Calculated properties

wurtzite AlN(0001) thin-film capacitor with its top and bottom Pt(111) electrodes shorted together, 8 cation planes thick, fcc Pt strained to fit the film, abrupt single-domain model, with 2/3 N added for each outermost cation at its top interface, polarized toward the top interface; PBEsol on r2SCAN+rVV10 geometries (remark: not checked against measurements; an electrode reconstructed; an electrode reconstructed in the reference capacitor; includes any change in the interface's reconstruction); energy relative to the stoichiometric interface (N<sub>2</sub> reference at 0 K, uncorrected) 0.96 eV per N added
TiN/AlN/TiN stack in short circuit ((0001)-oriented wurtzite film, Ti-terminated (111) electrodes), 8 cation planes thick, rock-salt TiN strained to fit the film, abrupt single-domain model, with 1 N added for each outermost cation at its top interface, polarized away from the top interface; spin-polarized r2SCAN+rVV10 on geometries relaxed without spin (remark: not checked against measurements; an electrode reconstructed; includes any change in the interface's reconstruction); energy relative to the stoichiometric interface (N<sub>2</sub> reference at 0 K, uncorrected) -0.88 eV per N added